SiH2(NHtBu)2 adsorbed on amorphous HfO2 with 6.7 OH per nm², adsorbed as the whole molecule, 0.42 per square nanometre by r2SCAN+rVV10 (remark: one small patch, and a learned potential made the glass) -> shortest bond from adsorbate N to surface Hf 2.81 Å, shortest hydrogen bond (O-H···N, from the surface's H to the acceptor) 1.72 Å, largest change in Si-N bond length on adsorption 0.059 Å, largest change in C-N bond length on adsorption 0.030 Å, largest change in N-H bond length on adsorption 0.025 Å